Simulation summary

Formula  Symmetry  Theory  States at Fermi level with spin-orbit coupling [per eV per atom]
half-Heusler MgPtSb  F$\bar{4}$3m  r2SCAN meta-GGA  0.37